Within GGA-PBEsol, cubic Ir1 Pd7 [Fm3̄m] is found to have a phonon-limited resistivity at 300 K of 14.6 μΩ cm.
tetragonal Ru1 Si2 V5 [P4̄m2] was studied in r²SCAN, where its phonon-limited resistivity at 300 K equals 50.0 μΩ cm.
Within r²SCAN, BaPdAg2 [R-3m] (remark: doubtful) is found to have a phonon-limited resistivity at 300 K of 24.6 μΩ cm.
Within r²SCAN, orthorhombic Ag1 Pt3 [Pmmm] is found to have a phonon-limited resistivity at 300 K of 15.2 μΩ cm.
Within r²SCAN, tetragonal Mg1 Nb2 Si2 [P4/mbm] (cell parameters taken from MgMo₂Si₂) is found to have a phonon-limited resistivity at 300 K of 26.7 μΩ cm.
orthorhombic C1 N3 Zr4 [Amm2] was studied in GGA-PBEsol, where its phonon-limited resistivity at 300 K equals 64.7 μΩ cm.
Within GGA-PBEsol, orthorhombic Mo3 Nb5 [Cmmm] (cell parameters taken from V₅Mo₃) is found to have a phonon-limited resistivity at 300 K of 3.8 μΩ cm.
BaPdAlSi2 [I4mm] was studied in GGA-PBEsol, where its phonon-limited resistivity at 300 K equals 29.0 μΩ cm.